According to revPBE, cubic Mg₂Sn (+1.5% shear strain between [001] and [110]) has an average DOS within approximately ±0.2 eV of the Fermi level of 0.080 states/eV per atom.

According to PBE, RuCo [C2/m] has an average DOS within approximately ±0.2 eV of the Fermi level of 1.290 states/eV per atom, a ⟨vF⟩ of 3.089 10⁵ m/s, a degree of spin polarisation around EF of 7.48 % and a highest spin moment of any atom of 0.981 μB.